Computed values

When Ga₂Ba₅Li₂P₄H₂S₂ (#44) is calculated with DFT-r2SCAN, the D_calc is 4.47 g/cm³ and the cohesive energy of the solid is 3.74 eV atom⁻¹. When BaAs₂O₆ (#193) (temperature: 300) is calculated with Boltzmann equation in the hybrid HSE06, the average lattice thermal conductivity at 300 K from the Boltzmann transport equation (HSE06) is 13.22 W m⁻¹ K⁻¹, the HSE06 lattice thermal conductivity along the least conductive direction at 300 K is 6.25 W m⁻¹ K⁻¹, the maximum-to-minimum directional phonon thermal conductivity ratio at 300 K from HSE06 is 2.7, the HSE06 average phonon linewidth-to-frequency ratio at 300 K is 0.9 % and the off-diagonal share of the lattice thermal conductivity at 300 K in an HSE06 BTE calculation is 2.55 %. When CoMn₃ThP₁₂ (#148) (double counting: fixed, bands: r2scan, kelvin: 600) is calculated with r²SCAN+DMFT at 600 K with a fixed double counting, paramagnetic, with an assumed rate for phonons, the electrical resistivity at 600 K from dynamical mean-field theory is 246 μΩ·cm. We ran DFT-r2SCAN on MgRu (P4/mmm) and found that its average volume per atom is 15.7 Å³/atom. When Ni₄VO₈PF₂ (#9) is calculated with r²SCAN+U, the average volume per atom is 11.1 Å³/atom. We ran DFT-r2SCAN on BaBiCuSe3 (Pnma) and found that its net magnetization is 0.00 μB per atom. We ran r²SCAN+rVV10 on Ni₆Sm₃Sb₅ (#11) and found that its average volume per atom is 18.8 Å³/atom. We ran DFT-r2SCAN on the (201̄) surface of SnTi₃O₈ (#12) and found that its ionisation energy is 8.56 eV. When FeOHF (#160) is calculated with r²SCAN+rVV10, the D_calc is 3.67 g/cm³, the signed distance to the hull of all other phases (positive above) is 51 meV per atom and the cohesive energy of the solid is 4.37 eV atom⁻¹. When the (101) surface of VB4 (Immm) is calculated with DFT-r2SCAN, the E_vac − EF is 4.66 eV. We ran DFT-r2SCAN on NiSi₄P₃ (#160) and found that its ΔEf is -0.19 eV atom⁻¹. When Na2V3O7 (P-3) is calculated with r²SCAN+U, the rigidity modulus is 32 GPa and the elastic modulus (E) is 82 GPa.